Simulation summary

SnSi6C3Ge4 (Imm2) by DFT-PBEsol -> calculated band gap 0.00 eV